Simulation summary

interstitial O at the asymmetric 40.5° grain boundary (5 -14 3)/(-5 -13 6) (Σ23) in bcc Mo (site ranked 2 of 86 from the most stable by a learned potential, 0.66 solute atoms per nm²) was studied in PBEsol (remark: not checked against measurements), where its segregation energy E_seg, referenced to the lowest-energy site in bulk Mo (negative means segregation is favorable) equals -2.56 eV.